Calculated properties

MgCd2ZnSe4 in I-4, neutral Mg-on-Zn antisite, 32-atom cell | DFT (PBE) | average outward relaxation of the first-neighbor shell around the defect: 0.079 Å | largest host-atom relaxation distance: 0.081 Å
L21 MnNi2Sb (110) surface, slab thickness = 4.2 Å | MACE-MPA-0 (machine-learned potential) | surface energy per unit area: 0.9 J m⁻²
GaAlNAs (11-20) surface in #156, slab thickness = 3.5 Å | PET-OMat-S (machine-learned potential) | surface energy per unit area: 0.0 J m⁻²
ordered Cs0.5K0.5Br, (11-20)-oriented film, thickness ~7 Å, Tl replacing the outermost Cs atoms | PBE0@PBE | ionization potential (IP): 6.8 eV
Zr2VCoH6 in #38 | MACE-MPA-0 (machine-learned potential) | V/N: 8 Å3/atom
cubic cesium lead chloride | DFT (PBE) | enthalpy of formation: -1.6 eV atom⁻¹
tetragonal LiH2N, neutral V_Li (4-fold site), 32-atom cell, μ_i = μ_i(pure element) | PET-OMat-S+D3(BJ) (machine-learned potential) | defect formation energy: 3.2 eV
BaS2 in Cmmm | PBEsol+D3 | calculated min. direct gap: 1.520 eV
RuNiSi2 in #4, Zn_Ni, (001)-oriented, in-plane biaxial strain of -2%, 1 of 8 sites doped | PW91 | calculated occupied-unoccupied gap: 0.000 eV
ZrSiN2O (010) surface in #9, slab thickness = 5.7 Å | hybrid DFT (HSE06) | calculated min. direct gap: 3.708 eV
ordered Hf0.75Zr0.25O2 in #121 | DFT (r2SCAN) | V/N: 11 Å3/atom
c-boron phosphide (110) surface, slab thickness = 11.2 Å | DFT (PBE) | electron affinity χ: 5.3 eV
WSSe in #160, free-standing 2D crystal, 1-layer | PBE+D3(BJ) | cleavage energy: 0.6 J m⁻²
ordered SrZr0.5Ti0.5O3 in #87 | DFT (PBEsol) | V/N: 13 Å3/atom
InGa2Al3As4P2 in P1 | MACE-MPA-0+D3(BJ) (machine-learned potential) | V/N: 23 Å3/atom
Pt4SiGe3 in I4mm | DFT (LDA) | near-Fermi-level density of states (DOS, window half-width ≈ 0.4 eV): 0.202 states/eV per atom
ε-dititanium nitride (100) surface in #136, slab thickness = 14.9 Å | DFT (r2SCAN) | WF: 3.5 eV
ordered In0.5Ga0.5Bi in #137 | DFT (PBE) | a: 4.857 Å | c: 9.868 Å | ρ: 8.595 g cm⁻³ | average nearest-neighbour interatomic distance: 3.096 Å | shortest interatomic distance: 3.096 Å
Cu3Zn in #166 | DFT (LDA) | near-Fermi-level density of states (DOS, window half-width ≈ 0.2 eV): 0.272 states/eV per atom | average v_F: 10.52 10⁵ m/s
ZnSiCS in #160, free-standing 2D crystal, 3-layer stack | PBE+D4 | calculated E_gap: 0.0 eV
C54 titanium disilicide (001) surface, slab thickness = 8.5 Å | DFT (PBEsol) | near-Fermi-level density of states (DOS, window half-width ≈ 0.2 eV): 0.731 states/eV per atom
cupric oxide (101) surface in #131, slab thickness = 7.7 Å | RPBE (remark: doubtful: it includes the strain energy of another functional's geometry) | surface energy per unit area: 0.7 J m⁻²
IrPdSi2 in #31 | RPBE (remark: doubtful: it includes the strain energy of another functional's geometry) | enthalpy of formation: -0.6 eV atom⁻¹
ordered Cd0.5Hg0.5Se0.75Te0.25 in #6 | DFT (PBEsol) | calculated occupied-unoccupied gap: 0.000 eV
AgCuAu2Sn2 (100) surface in #71, slab thickness = 4.1 Å | DFT (PBE) | near-Fermi-level density of states (DOS, window half-width ≈ 0.2 eV): 0.345 states/eV per atom
gallium(III) sulfide (11-20) surface in #167, slab thickness = 6.2 Å | PET-MAD-S 1.6+D3(BJ) (machine-learned potential) | surface energy per unit area: 0.5 J m⁻²
ordered Hf0.5Ti0.5O2 in #8, neutral V_Hf (site 2 of 2), 36-atom cell, μ_i = μ_i(pure element) | r2SCAN+D3(BJ) (remark: doubtful: it includes the strain energy of another functional's geometry) | defect formation energy: 18.3 eV
Fe5CoNi4 (110) surface in #10, slab thickness = 4.3 Å | MACE-MPA-0 (machine-learned potential) | surface energy per unit area: 2.3 J m⁻²
TaSnSe4 in #10, free-standing 2D crystal, 1-layer | DFT (LDA) (remark: doubtful: it includes the strain energy of another functional's geometry) | cleavage energy: 0.4 J m⁻²
La4Zr3O12 in R-3 | MACE-MPA-0 (machine-learned potential) | enthalpy of formation: -3.6 eV atom⁻¹
Sn2SeO3 in #166, P_Se, substitution level 1/4 | hybrid DFT (HSE06) | calculated occupied-unoccupied gap: 1.131 eV | net spin magnetisation per cell: 1 μ_B | max. atomic spin moment m_s: 0.337 μ_B
CoPt3Ni2 (110) surface in #123, slab thickness = 7.5 Å | DFT (PBEsol) | surface energy per unit area: 2.4 J m⁻²